DFT results

Crystal, Symmetry, Case, Method, Remark, Result, measured
Au2Nb5Ta3, "Amm2, no. 38", pressure: 8 GPa, vdW-DF-cx, -, density of states within about 0.2 eV of the Fermi energy 0.878 states/eV per atom, -
Ge3Al5, Cmmm, -, SCAN, doubtful, density of states within about 0.2 eV of the Fermi energy 0.413 states/eV per atom, -
Ti4Mg2CN, "P-3m1, no. 164", -, SCAN, -, density of states within about 0.2 eV of the Fermi energy 0.616 states/eV per atom, -
C2Si3, "Imm2, no. 44", -, LDA, -, density of states within about 0.2 eV of the Fermi energy 0.297 states/eV per atom, -
PdNiAgIn2, P3m1, at 8 GPa, LAK, -, density of states within about 0.2 eV of the Fermi energy 0.511 states/eV per atom, -
LaRu2SiAs, I4mm, "+1% biaxial strain in the (001) plane, other dimensions held", PBEsol, -, density of states within about 0.2 eV of the Fermi energy 0.443 states/eV per atom; energy relative to the unstrained structure 4.172 meV/atom; mean in-plane stress (negative in compression) 3.727 GPa, -
TiN, "P-6m2, no. 187", -, LAK, -, density of states within about 0.2 eV of the Fermi energy 0.250 states/eV per atom; mean Fermi velocity ⟨vF⟩ 3.321 10⁵ m/s; spin polarisation in the vicinity of the Fermi level 5.52 %; largest local spin magnetic moment μ_spin 0.725 Bohr magnetons, -
Au2VNb, "P4/mmm, no. 123", under biaxial strain of +0.75% in the (110) plane, r2SCAN, -, density of states within about 0.2 eV of the Fermi energy 1.070 states/eV per atom; mean Fermi velocity ⟨vF⟩ 3.506 10⁵ m/s; energy relative to the unstrained structure 0.773 meV/atom; mean in-plane stress (negative in compression) 1.351 GPa, -
D019 Fe3Ga, P63/mmc, "+1.6% biaxial strain in the (10-10) plane, other dimensions held", optB86b-vdW, -, density of states within about 0.2 eV of the Fermi energy 0.705 states/eV per atom; spin polarisation in the vicinity of the Fermi level -10.59 %; largest local spin magnetic moment μ_spin 2.218 Bohr magnetons, "unstrained Fe3Ga (Fm-3m): ordered moment = 2.18 μB (for Fe, 298 K, site D)"
V2GaC, P63/mmc, +3% biaxial strain in the (0001) plane, HSE06, -, density of states within about 0.2 eV of the Fermi energy 0.455 states/eV per atom; energy relative to the unstrained structure 21.96 meV/atom; mean in-plane stress (negative in compression) 7.808 GPa, -
NiLuSiN, "P4/nmm, no. 129", -, BEEF-vdW, -, density of states within about 0.2 eV of the Fermi energy 0.346 states/eV per atom, -
VCdInBr6, "P312, no. 149", -, optB86b-vdW, -, density of states within about 0.2 eV of the Fermi energy 0.643 states/eV per atom; spin polarisation in the vicinity of the Fermi level 85.38 %; largest local spin magnetic moment μ_spin 2.102 Bohr magnetons, -
antiperovskite GaCr3N, -, -, LDA, -, density of states within about 0.2 eV of the Fermi energy 0.974 states/eV per atom, -
TiGeSi, "Cmmm, no. 65", with the lattice vectors of WGeSi, r2SCAN, -, density of states within about 0.2 eV of the Fermi energy 0.752 states/eV per atom; directionally averaged bare plasma frequency 5.904 eV; (ρλ)_avg over directions 7.968 10⁻¹⁶ Ω m², -
HfMo2SiC4, P3m1, on the lattice of TiMo2SiC4, LDA+SOC, -, density of states within about 0.2 eV of the Fermi energy 0.219 states/eV per atom, -
PbSn6Si3, "R3m, no. 160", with the lattice vectors of Sn6GeSi3, LDA, -, density of states within about 0.2 eV of the Fermi energy 0.193 states/eV per atom, -
Au3Ta, "P-6m2, no. 187", -, LDA, -, density of states within about 0.2 eV of the Fermi energy 0.460 states/eV per atom; mean Fermi velocity ⟨vF⟩ 6.076 10⁵ m/s, -
TiHf3CN3, "Pmmm, no. 47", -, r2SCAN, -, density of states within about 0.2 eV of the Fermi energy 0.352 states/eV per atom; G_VRH 191.0 GPa; polycrystalline Young's modulus (Hill) 465.4 GPa; Poisson's ratio νH in the Hill approximation 0.219; vL (polycrystal) 6.735 km/s; aggregate shear-wave velocity VS 4.042 km/s, -
Bi2RuLiO6, "R3, no. 146", -, PBEsol, not the ground state, density of states within about 0.2 eV of the Fermi energy 0.353 states/eV per atom; spin polarisation in the vicinity of the Fermi level 13.69 %; G_VRH 37.18 GPa; polycrystalline Young's modulus (Hill) 95.57 GPa; C11 158.9 GPa; C12 85.07 GPa, -
TaNb2TiC4, "Pmmm, no. 47", -, r2SCAN+D3(BJ)-ATM, -, density of states within about 0.2 eV of the Fermi energy 0.334 states/eV per atom, -
In2Ba, "Imma, no. 74", under biaxial strain of +0.75% in the (001) plane, WC, -, density of states within about 0.2 eV of the Fermi energy 0.216 states/eV per atom; energy relative to the unstrained structure 0.702 meV/atom; mean in-plane stress (negative in compression) 0.452 GPa, -
Zn3HfCd2, "P4/mmm, no. 123", with the lattice vectors of Mg2HfZn3, PBEsol, -, density of states within about 0.2 eV of the Fermi energy 0.304 states/eV per atom, -
InZrSc2, "Pmmm, no. 47", -, HSE06, "doubtful: the average over energy may be far from the value at the Fermi level itself, and can even change the other way", density of states within about 0.2 eV of the Fermi energy 0.732 states/eV per atom, -
MgAuIn, F-43m, -, r2SCAN, -, density of states within about 0.2 eV of the Fermi energy 0.378 states/eV per atom; mean Fermi velocity ⟨vF⟩ 11.16 10⁵ m/s; G_VRH 22.64 GPa; polycrystalline Young's modulus (Hill) 61.65 GPa; C11 102.5 GPa; C12 60.16 GPa, -